DFT results

Formula, Space group, Theory, Calculated lowest direct bandgap [eV]
BaSrAs₄O₁₂, P2/m, HSE06@PBE, 4.986